Simulation summary

tetragonal NpCsO4 (#123), Np-237 Moessbauer spectrometry by r²SCAN -> isomer shift against NpAl2 (Np) -80 mm/s, quadrupole coupling (Np) 213.34 mm/s, field gradient Vzz (Np) 109 ×10²¹ V/m², field gradient's asymmetry (Np) 0.00
tetragonal NpPaRb2O6 (#123), Np-237 Moessbauer spectrometry by r²SCAN -> isomer shift against NpAl2 (Np) -35 mm/s
orthorhombic NpPbCsCl6 (#74), Np-237 Moessbauer spectrometry by r²SCAN -> isomer shift against NpAl2 (Np) 30 mm/s
rhombohedral Np3LiRb3Se8 (#166), Np-237 Moessbauer spectrometry by r2SCAN+rVV10 -> isomer shift against NpAl2 (Np) 0.00 mm/s
rhombohedral NpCd2CaO6 (#146), Np-237 Moessbauer spectrometry by r²SCAN -> isomer shift against NpAl2 (Np) -62 mm/s
orthorhombic NpCdBa2S5 (#36), Np-237 Moessbauer spectrometry by r2SCAN+rVV10 -> isomer shift against NpAl2 (Np) -2 mm/s
Na2NpSbTe4 (P2/m), 237Np Mössbauer spectrum by r2SCAN+rVV10 -> isomer shift against NpAl2 (Np) 23 mm/s
orthorhombic NpBaRb2O5 (#71), Np-237 Moessbauer spectrometry by r²SCAN -> isomer shift against NpAl2 (Np) -62 mm/s